DFT results

1. a-Sb–Te–Se–S (53 at.% Sb, 22 at.% Te, 7 at.% Se and 18 at.% S): r2SCAN+rVV10 (remark: a learned potential made the glass) ε∞ 17.2, total static dielectric constant 49.4
2. amorphous Ga32Sn30Zn21Zr17 oxide: r2SCAN+rVV10 (remark: a learned potential made the glass) ε∞ 4.07, total static dielectric constant 14.0
3. a-Na2O-B2O3 (50 mol% B2O3, balance Na2O): r2SCAN+rVV10 (remark: a learned potential made the glass) ε∞ 2.21, total static dielectric constant 6.36
4. a-Hf0.52Zr0.39La0.09Ox: r2SCAN+rVV10 (remark: a learned potential made the glass) ε∞ 4.49, total static dielectric constant 21.1
5. a-In–As–S (18 at.% In, 44 at.% As and 38 at.% S): r2SCAN+rVV10 (remark: a learned potential made the glass) ε∞ 9.54, total static dielectric constant 16.6
6. amorphous Zr71Ta29 oxide: r2SCAN+rVV10 (remark: a learned potential made the glass) ε∞ 4.63, total static dielectric constant 22.4
7. a-Si0.56Al0.3B0.14Ox: r2SCAN+rVV10 (remark: a learned potential made the glass) ε∞ 2.27, total static dielectric constant 4.77
8. amorphous Ta53La21Si18Ti8 oxide: r2SCAN+rVV10 (remark: a learned potential made the glass) ε∞ 3.94, total static dielectric constant 18.8
9. amorphous Hf71Al16Ta8Zr5 oxide: r2SCAN+rVV10 (remark: a learned potential made the glass) ε∞ 4.25, total static dielectric constant 18.8
10. a-Al0.46Zr0.3Si0.15Hf0.09Ox: r2SCAN+rVV10 (remark: a learned potential made the glass) ε∞ 3.47, total static dielectric constant 13.6
11. a-Si–As–Sb–Se (27 at.% Si, 7 at.% As, 8 at.% Sb and 58 at.% Se): r2SCAN+rVV10 (remark: a learned potential made the glass) ε∞ 6.03, total static dielectric constant 8.26
12. a-Ga–Ge–Si–Se (28 at.% Ga, 8 at.% Ge, 20 at.% Si and 44 at.% Se): r2SCAN+rVV10 (remark: a learned potential made the glass) ε∞ 9.26, total static dielectric constant 13.9
13. a-SiBOx (Si:B = 94:6): r2SCAN+rVV10 (remark: a learned potential made the glass) ε∞ 2.14, total static dielectric constant 3.75
14. a-La0.6Hf0.4Ox: r2SCAN+rVV10 (remark: a learned potential made the glass) ε∞ 4.24, total static dielectric constant 24.5
15. a-Si0.71Ba0.19P0.1Ox: r2SCAN+rVV10 (remark: a learned potential made the glass) ε∞ 2.44, total static dielectric constant 6.88
16. a-La0.3Zr0.29Al0.24Hf0.17Ox: r2SCAN+rVV10 (remark: a learned potential made the glass) ε∞ 4.05, total static dielectric constant 20.0
17. amorphous Si38Al37Ca25 oxide: r2SCAN+rVV10 (remark: a learned potential made the glass) ε∞ 2.57, total static dielectric constant 7.53
18. a-In–Ge–P–Se (20 at.% In, 21 at.% Ge, 12 at.% P and 47 at.% Se): r2SCAN+rVV10 (remark: a learned potential made the glass) ε∞ 10.5, total static dielectric constant 22.7
19. a-Si0.61Ga0.39Ox: r2SCAN+rVV10 (remark: a learned potential made the glass; the cells have voids) ε∞ 2.45, total static dielectric constant 5.62
20. amorphous gallium tin indium oxide (Ga0.39Sn0.32In0.29O1.66): r2SCAN+rVV10 (remark: a learned potential made the glass) ε∞ 4.07, total static dielectric constant 13.9
21. a-Al0.45B0.27Si0.23Ba0.05Ox: r2SCAN+rVV10 (remark: a learned potential made the glass; the cells have voids) ε∞ 2.44, total static dielectric constant 6.36
22. amorphous Si33Al28Mg23B16 oxynitride with 47% N: r2SCAN+rVV10 (remark: a learned potential made the glass) ε∞ 3.29, total static dielectric constant 8.41
23. a-AlLuOx (Al:Lu = 62:38): r2SCAN+rVV10 (remark: a learned potential made the glass) ε∞ 3.20, total static dielectric constant 12.5
24. a-Ge–Te–Se (39 at.% Ge, 32 at.% Te and 29 at.% Se): r2SCAN+rVV10 (remark: a learned potential made the glass) ε∞ 11.4, total static dielectric constant 18.3